slab model of the orthorhombic Pca21 Hf0.5Zr0.5O2 (010) surface (free-standing, 6 cation layers), polar axis c, Hf and Zr in alternate planes, with 3 H2O taken up on each face per 27 Å² cell | r2SCAN+rVV10 (remark: not checked against measurements) | relative energy (references: bulk monoclinic P21/c and free H2O, 0 K): -112.5 meV per cation